Calculated properties

Calculations on As-site Ge in CaRu2As2 (I4/mmm, no. 139) (1 in 10) with r²SCAN yield a substitution energy of 0.18 eV. With HISS, we obtain for YGaF6(001) (Fm-3m, no. 225) (8.1 Å film) a computed band gap of 8.63 eV. Calculations on Y8BiTe4Se3 (R-3m, no. 166) with r²SCAN yield a lattice constant a of 8.517 Å and a lattice constant c of 21.12 Å. Calculations on NiAgCu2 (I4/mmm) with GGA-PBEsol yield an energy of formation of 0.13 eV/atom. With r²SCAN, we obtain for VRu2Si (P4_2/mmc, no. 131) an energy of formation of -0.57 eV/atom. With SCAN, we obtain for N-site O in pyrite-type GeN2 (1 in 16) a net spin moment of the cell of 1 μB and a largest spin moment on one atom of 0.563 μB. Calculations on Si-site Nb in wurtz-stannite Cu2HgSiS4 (1 in 4) with r2SCAN+rVV10 yield a net spin moment of the cell of 1 μB and a largest spin moment on one atom of 0.514 μB. Calculations on Y-site Zr in KYIn2Cl6 (R3, no. 146) (1 in 4) with GGA-PBEsol yield a net spin moment of the cell of 1 μB and a largest spin moment on one atom of 0.575 μB. With r²SCAN, we obtain for the (001) surface of Ta6Mo5Co (Immm) (13.5 Å film) a work function of 4.71 eV. With DFT-LDA, we obtain for MgCuInTe3(010) (Cm, no. 8) (4.4 Å film) an ionization energy of 5.24 eV. With HSE, we obtain for a 2D form of Ca2MnI6 (R-3, no. 148) (1 layer) an electron affinity of 2.77 eV. Calculations on BaMgIn3Ga (P3m1) with SOGGA11 yield a density of states within about 0.4 eV of the Fermi level of 0.516 states/eV per atom and an energy of mixing from BaMgGa4 and BaMgIn4 in the P6/mmm structure of 17.60 meV/atom.